First-principles data

crystal  symmetry  functional  remark  energy of mixing from Ta8Ru and Nb8Ru in the I4/mmm structure [meV/atom]
Ta$_{4}$Nb$_{4}$Ru intermetallic  I4/mmm, No. 139  BEEF-vdW  doubtful: it includes the strain energy of another functional's geometry  25.93